CoMn2O6 [C2/m] / r2SCAN+U+rVV10 shifted to the HSE06 gap / refractive index at 589 nm (at 37° from c) 2.34 / refractive index at 589 nm (at 47° from a) 2.99 / refractive index at 589 nm (along b) 3.00
stibiocolumbite (NbSbO₄) / DFT-r2SCAN / elastic constant (C44) 35.8 GPa / elastic constant (C55) 48.1 GPa / elastic constant (C66) 32.8 GPa
monoclinic BaLiCsBr₄ [P2₁/m, #11] / DFT-HSE06 / theoretical band gap 5.4 eV
orthorhombic Sr₂PO₄Cl [Pbcm, #57] / DFT-r2SCAN / distance to the next valence band 0.00 eV
monoclinic Al₄ZnAg [C2/m, #12] / DFT-r2SCAN / elastic constant (C46) -13.3 GPa
Sr2InOsO6 [P21/c], 189Os Mössbauer spectrum / DFT-r2SCAN / isomer shift against a source of ¹⁸⁹Ir (Os) 0.01 mm/s
monoclinic Au₂EuLa [P2₁/m, #11] / DFT-r2SCAN / plasma frequency 2.43 eV / rms Fermi velocity 2.77 ×10⁵ m/s / resistivity times mean free path 25.3 ×10⁻¹⁶ Ω m² / lowest plasma frequency 2.33 eV / highest plasma frequency 2.56 eV / resistivity times mean free path along best axis 22.4 ×10⁻¹⁶ Ω m²
orthorhombic Ga₅In [Cmmm, #65] / DFT-r2SCAN / electrons per atom (filled shells, Ga 4p) 1.8 / band centre from the Fermi level (filled shells, Ga 4p) -4.15 eV